Simulation summary

crystal	symmetry	case	functional	remark	classical activation energy for electron capture at charge +1, from the CC diagram [eV]	Marcus-theory energy barrier to electron capture, initial charge +1 [eV]	classical hole capture barrier at charge 0 from the configuration coordinate diagram [eV]	Marcus barrier height for hole trapping at the defect with charge 0 [eV]
rhombohedral LaAlO₃	R3̄c, No. 167	Al-site Sb (Sb_Al), net spin 1 μB at charge +1 and 0 μB at charge 0	HSE	one charge is never the lowest (negative U); such barriers missed their lab check, and real ones can be far lower	0.01	0.00	1.41	0.71